crystal, space group, system, theory, remark, result
β-InCl, -, "neutral F interstitial (F_i), Cl-rich limit, 24-atom supercell", r2SCAN+rVV10, -, ΔEf -2.80 eV
cotunnite-type CaH2, Pnma, "(010) surface, 7.1 Å film", PET-OMat-S (machine-learned potential), -, surface energy γ 0.64 J/m²
Nb2W2S5Te3, Cm, -, PBE+D3(BJ), -, formation energy per atom -0.75 eV per atom
Ta3NbN4O4, Cm, "C substituting for N (next to 1 Nb and 1 Ta), 12.5% C", DFT-r2SCAN, -, net spin magnetisation per cell 1 μ_B; highest spin magnetic moment among all atomic sites 0.359 μ_B
(11-20)-oriented ZnHgTe2 surface, "R3m, no. 160", 4.5-Å-thick slab, revPBE, doubtful: it includes the strain energy of another functional's geometry, surface energy γ 0.03 J/m²
(100)-oriented HgZn2Mg3O6 surface, "C2, no. 5", 14.7-Å-thick slab, DFT-PBE, -, E_vac − E_VBM 5.94 eV
NbTaO5, "Amm2, no. 38", -, DFT-PBE, -, average bond length from Nb to its 6 closest atoms 2.012 Å
In2PAs, "P213, no. 198", "substitutional Te impurity at the P site (TeP), Te doping level: 12.5%", PBE+D3(BJ), -, computed occupied-unoccupied gap 0.000 eV
NbTaN2, "Pmm2, no. 25", "substitutional C impurity at the N site (CN) (next to 4 Nb and 2 Ta), C doping level: 12.5%", DFT-PBEsol, doubtful, DOS near EF (about ±0.4 eV) 0.236 states/eV per atom
MgZnS2, Pmc21, -, DFT-PBE, -, ΔE_mix vs. P63mc ZnS and P63mc MgS 10.01 meV/atom
TiZrSiGe, "Pm, no. 6", "neutral C interstitial (C_i), calculated in a cell of 32 atoms", DFT-r2SCAN, -, DOS near EF (about ±0.4 eV) 0.362 states/eV per atom
(0001)-oriented hcp Al surface, "P63/mmc, no. 194", 7.0-Å-thick slab, MS2, doubtful, DOS near EF (about ±0.2 eV) 0.301 states/eV per atom